First-principles data

rhombohedral SnCdPb3Te5 [R-3m, No. 166], R3m configuration, 14% heteroatomic pairs by PBEsol -> energy relative to the R3m order with 29% unlike pairs 1.433 meV/atom
cubic AlLiRb2H6 [Fm-3m, No. 225] by RPA@r2SCAN (remark: doubtful: it includes the strain energy of another functional's geometry) -> formation energy -0.35 eV per atom